amorphous In-Zn oxide (In:Zn = 2:1), In atom (neighbours O at 2.09, 2.11, 2.16, 2.20 and 2.25 Å; nearest metal In at 3.20 Å; 3.62 Å from the defect) at an O vacancy with one H 3.6 Å away (charge 0; as H on metal; the missing O was bonded to 3 In; the metals nearest to the vacant site are In at 2.0 Å, In at 2.0 Å, In at 2.7 Å, In at 3.4 Å and In at 3.5 Å) by HSE06 on r2SCAN geometries (remark: not checked against measurements; a learned potential made the glass; it may ionize in a larger cell; this method's Ga and In couplings were 30 to 70% too small in two measured radicals; the isotropic part lacks core polarization; this form is never the stable one in HSE06) → ¹¹⁵In Fermi contact hyperfine coupling 52.3 MHz, ¹¹⁵In hyperfine coupling tensor principal component (smallest in magnitude) 50.5 MHz, ¹¹⁵In HFCC (intermediate-magnitude principal component) 50.8 MHz, largest-magnitude principal value of the ¹¹⁵In hyperfine tensor 55.7 MHz